a-SiO2 with a surface OH coverage of 4.1 per nm², reaction O-H* + Ru(cymene)(chd) → O-Ru(cymene)(chd·H)* (Ru(cymene)(chd) = (1,3-cyclohexadiene)(p-cymene)ruthenium), surface cell area 1.45 nm², p = 10 Pa
functional: transition-state theory on HSE06-D3(BJ)//r²SCAN+rVV10
remark: r2SCAN+rVV10 missed its lab check on sticking probabilities; a lower path may exist; one patch of a glass that a learned potential made; the product can fall back, so it assumes a further step that takes 1 s; the saddle may be that of another motion; the slab has a lower form
log10(net TOF / s⁻¹) at 150 °C, without competing reactions: -4.3
log10(net TOF / s⁻¹) at 250 °C, without competing reactions: -6.4
log10(net TOF / s⁻¹) at 350 °C, without competing reactions: -8.0
log10(net TOF / s⁻¹) at 450 °C, without competing reactions: -9.1

In-Ga-Zn oxide (amorphous, 3:1:2 metal atomic ratio), In atom (neighbours O at 2.08, 2.10, 2.13, 2.16, 2.21 and 2.47 Å; nearest metal In at 3.12 Å; 5.01 Å from the defect) at an O vacancy (charge +1; the missing O was bonded to 2 In, 1 Ga and 1 Zn; nearest metals In at 1.7 Å, In at 1.9 Å, Ga at 2.2 Å, Zn at 3.0 Å and Ga at 3.4 Å)
functional: HSE06 on r²SCAN geometries
remark: a learned potential made the glass; it may ionize in a larger cell; this form is never the stable one in HSE06
local s spin magnetization inside the PAW sphere: 0.002 electrons
p component of the local spin magnetization in the PAW sphere: 0.001 electrons
d-projected spin population within the atomic PAW sphere: 0.001 electrons

M-phase (P21/c) Hf0.5Zr0.5O2 (-111) film with 5 layers of metal ions and vacuum on both sides, interleaved Hf and Zr planes, top and bottom surfaces each with 1 H2O adsorbed per 44 Å² cell
functional: LDA on r²SCAN+rVV10 geometries
remark: not checked against measurements
ΔE vs. bulk m-phase (P21/c) and free H2O at 0 K: 186.4 meV per cation

Ir (space group Fm-3m), Mn on Ir's site at the 1/2⟨110⟩ 60° dislocation, Burgers vector 1/2⟨110⟩, line along ⟨110⟩, glide plane (111), one defect per 8.1 Å of line
functional: r²SCAN on PBEsol geometries
remark: this method missed its lab check in other metals
defect–dislocation interaction energy, with attraction counted as positive: 0.31 eV

gas-phase negative ion formation via e⁻ + SnOCl2 → SnCl2 + O⁻
functional: r²SCAN-D4//ωB97X-D3(BJ)
remark: not checked against measurements
thermodynamic threshold energy at 0 K: 0.95 eV

HCN adsorbed on Si-terminated t-WSi2(112)
functional: detailed balance with unit sticking on rev-vdW-DF2
remark: this method missed its lab check on binding energies; the surface itself rearranges
log10 k_des(200 °C) in s⁻¹: 1.1
log10 k_des(300 °C) in s⁻¹: 3.9
log10 k_des(400 °C) in s⁻¹: 5.9

F⁻ + PtO⁺ ion-pair channel of gas-phase PtOF under electron impact
functional: CCSD(T)//ωB97X-D3(BJ)
remark: not checked against measurements; a ground state's spin is unsure
thermodynamic threshold energy at 0 K: 10.35 eV

rutile cell of 8 TiO2 formula units in which tellurium replaces 4 of the titanium atoms, one SQS supercell relaxed to zero stress, P1 symmetry
functional: r²SCAN+rVV10
remark: not checked against measurements; functionals give different forms of the rutile cell
O-projected weight of the valence band edge: 0.67
Te-projected weight of the valence band edge: 0.23
Ti-projected weight of the valence band edge: 0.10
Ti character of the CBM: 0.85
O character of the CBM: 0.10
Te character of the CBM: 0.05

Si-site S at the coincidence heterointerface of CoSi2(111) (Si termination) with TaN(0001) (WC prototype, Ta termination), one impurity atom per 0.86 nm², near-coincidence match of 7:12 surface cells, in-plane rotation 10.9°, misfit accommodated by straining TaN -2.2% and -2.2%
functional: RPBE
remark: the same calculation in r2SCAN missed its lab check; an idealized interface, with no sites tried inside the TaN; the conductor would break within itself first
free-surface minus interface segregation energy per solute atom (Rice-Wang, negative = embrittling), with the solute on the CoSi2 fracture surface: -0.98 eV

reaction Ru(acac)* + O* → Ru* + CH3C(O)2CHC(CH3)O* on Ru(10-11), acac: acetylacetonate
functional: r²SCAN+rVV10//rev-vdW-DF2
remark: this method puts whole depositions too far uphill; close to its periodic image, so may depend on the cell's size
energy change of the surface reaction, each species adsorbed on its own: 0.75 eV

clean TiN(100) slab, surface Ti atom (bonded to 6 N; 2.2 Å below the surface's top heavy atom; one of 13 alike)
functional: r²SCAN on r²SCAN+rVV10 geometries
Bader atomic charge q(Ti) in the electronic ground state: 1.75 e
Bader atomic charge q(Ti) in the core-hole final state, hole charge counted: 1.37 e

Si–N bond cleavage by HF together with H3O⁺ in the silicon nitride cluster model Si(NH2)3-NHSiF3 in aqueous solution, microsolvated by 3 additional H2O, c(preassociated etchant) = 1 mol/L, competing associative path, not the lowest path found
functional: r²SCAN-D4/SMD//B3LYP-D4
remark: this method missed its lab check; ωB97M-V's Si-N barriers are far below those from measured etch rates
Gibbs free energy barrier at 25 °C (largest rise from the reactants or any preceding minimum): 81.1 kJ/mol

amorphous indium gallium oxide with an atomic In:Ga ratio of 1:5, O atom (bonded to 3 Ga; 3.25 Å from the defect) at an O vacancy holding two H (charge 0; as two H on metals; the missing O was bonded to 3 Ga; nearest metals Ga at 2.0 Å, Ga at 2.0 Å, Ga at 2.5 Å, Ga at 3.2 Å and Ga at 3.6 Å)
functional: r2SCAN
remark: not checked against measurements; a learned potential made the glass; with the core hole its sign may differ
ΔE_B(O 1s, initial state) with respect to the pristine-film O average: -0.35 eV
initial-state oxygen 1s core-electron binding energy minus that of the same atom without the defect: -0.06 eV

Cu (space group Fm-3m), single Cu self-diffusion hop by the vacancy mechanism, jump distance 2.53 Å, fractional displacement (0, 0.5, 0.5)
functional: RPBE + a wind-force scattering model
remark: the same calculation in r2SCAN missed its lab check
electron-wind coefficient K = Z*_wind ρ for current along the jump (negative for a push along the electron flow): -54 uOhm cm

the gas-phase dissociation MoCpH(CO) → MoCpH + CO
functional: PBE0-D3(BJ)//ωB97X-D3(BJ)
remark: not checked against measurements; a ground state's spin is unsure
bond dissociation energy D_0: 1.94 eV

HfN (space group Fm-3m), randomly distributed Hf vacancies, Hf-site fraction 12%, overall site fraction 5.8/100
functional: PBEsol
typical spacing from one hafnium atom to the closest other hafnium atom: 3.09 Å
typical shortest Hf–N distance for each Hf atom: 2.17 Å
typical spacing from one nitrogen atom to the closest other nitrogen atom: 3.05 Å